In3Ni2 in No. 164, (0001) face, 15.8 Å thick | LDA (remark: doubtful: it includes the strain energy of another functional's geometry) | surface formation energy: 1.34 J m-2
Al2Cu3Ni3 in No. 166, (11-20) face, 8.1 Å thick | MACE-MPA-0 (machine-learned potential) | surface formation energy: 1.68 J m-2
Br2KTl in No. 164, (11-20) face, 4.5 Å thick | PET-OMat-S (machine-learned potential) | surface formation energy: 0.12 J m-2
ε-Lu2S3, (0001) face, 6.0 Å thick | r2SCAN | surface formation energy: 1.03 J m-2
Al2AsIn2N3 in No. 8, (0 1 0) face, 7.0 Å thick | PET-MAD-S 1.6+D3(BJ) (machine-learned potential) | surface formation energy: 1.07 J m-2
ilmenite NiTiO3 in R-3, (0001) surface, 13.8 Å film | PBEsol+U (remark: doubtful: it includes the strain energy of another functional's geometry) | surface formation energy: 2.04 J m-2
CoNiSi2 in No. 25, (1 1 0) face, 4.4 Å thick | PBE | surface formation energy: 1.27 J m-2
MoSi2-type CuHf2 in No. 139, (1 1 0) face, 4.4 Å thick | r²SCAN+rVV10 (remark: doubtful: it includes the strain energy of another functional's geometry) | surface formation energy: 2.25 J m-2
FeB-type SiZr, (0 1 0) face, 9.5 Å thick | r2SCAN (remark: doubtful: it includes the strain energy of another functional's geometry) | surface formation energy: 1.85 J m-2
orthorhombic MgN2Si in No. 33, (1 0 0) face, 10.6 Å thick | PET-OMat-S+D3(BJ) (machine-learned potential) | surface formation energy: 2.33 J m-2
ZnWO4 in P2/c, (001) surface, 4.9 Å film | PBEsol | surface formation energy: 0.76 J m-2
Au2Cu in P-3m1, (0001) surface, 19.9 Å film | PBE (remark: doubtful: it includes the strain energy of another functional's geometry) | surface formation energy: 0.52 J m-2
LaNiSiZn in No. 65, (1 0 0) face, 10.4 Å thick | r2SCAN (remark: doubtful: it includes the strain energy of another functional's geometry) | surface formation energy: 1.20 J m-2
MnNiTe2 in No. 164, (10-10) face, 14.1 Å thick | MACE-MPA-0 (machine-learned potential) | surface formation energy: 0.23 J m-2
LiORb in No. 194, (11-20) face, 5.1 Å thick | PBE+D3(BJ) (remark: doubtful: it includes the strain energy of another functional's geometry) | surface formation energy: 0.63 J m-2
HfS4Ti in No. 7, (0 1 0) face, 6.2 Å thick | MACE-MPA-0 (machine-learned potential) (remark: doubtful) | surface formation energy: 0.18 J m-2
PtRb2S2 in No. 71, (1 0 0) face, 7.4 Å thick | PET-MAD-S 1.6 (machine-learned potential) | surface formation energy: 0.98 J m-2
NNb in No. 109, (1 1 0) face, 5.1 Å thick | PET-OMat-S (machine-learned potential) | surface formation energy: 2.54 J m-2
NiSi2Zr in No. 31, (0 1 0) face, 5.7 Å thick | LDA | surface formation energy: 2.54 J m-2
C8Rb in No. 191, (10-10) face, 17.1 Å thick | LDA | surface formation energy: 3.03 J m-2
GaAlN2 in P3m1, (11-20) surface, 7.9 Å film | PBE+D3(BJ) (remark: doubtful: it includes the strain energy of another functional's geometry) | surface formation energy: 2.36 J m-2
ClFNa2 in No. 123, (1 1 0) face, 8.0 Å thick | SevenNet-0 (machine-learned potential) | surface formation energy: 0.08 J m-2
C2TiW in No. 166, (11-20) face, 7.6 Å thick | PET-OMat-S (machine-learned potential) | surface formation energy: 2.63 J m-2
LuORbS in No. 160, (11-20) face, 5.5 Å thick | r2SCAN (remark: doubtful: it includes the strain energy of another functional's geometry) | surface formation energy: 0.58 J m-2
K2NiF4-type Ba2O4Pb, (0 0 1) face, 6.6 Å thick | SevenNet-l3i5 (machine-learned potential) | surface formation energy: 0.50 J m-2
Al4CuRh in No. 97, (1 0 0) face, 12.0 Å thick | PET-OMAD-S (machine-learned potential) | surface formation energy: 1.67 J m-2
NaCl-type LaSb, (0 0 1) face, 16.4 Å thick | MACE-MPA-0 (machine-learned potential) | surface formation energy: 0.47 J m-2
F2Sn in No. 92, (0 0 1) face, 19.3 Å thick | RPBE (remark: doubtful: it includes the strain energy of another functional's geometry) | surface formation energy: 0.13 J m-2
WC-type NV, (11-20) face, 8.1 Å thick | PET-OMat-S (machine-learned potential) | surface formation energy: 3.11 J m-2
AgAl in No. 166, (11-20) face, 10.4 Å thick | r²SCAN+SOC (remark: doubtful: it includes the strain energy of another functional's geometry) | surface formation energy: 0.94 J m-2
NbO5V in No. 8, (0 1 0) face, 9.2 Å thick | PBE (remark: doubtful: it includes the strain energy of another functional's geometry) | surface formation energy: 0.57 J m-2
rock-salt CrN in Fm-3m, (110) surface, 7.2 Å film | PBEsol (remark: not the ground state; doubtful) | surface formation energy: 1.64 J m-2